DFT results

r2SCAN predicts that MnRh2Al3 (P4/mmm) ((001) plane strained biaxially by +1.5%) has a min. optical phonon freq. at Γ (imag. as negative) of 115.6 cm⁻¹.